First-principles data

Task: estimate the DFT (PBEsol) result for cubic Cu2 Ge1 Li1 [Fm-3m] (r²SCAN geometry).
Answer: ballistic conductance per unit area across the (001) plane 0.817 ×10¹⁵ S/m², ballistic conductance per unit area across the (110) plane 0.793 ×10¹⁵ S/m² and ballistic conductance per unit area across the (111) plane 0.807 ×10¹⁵ S/m²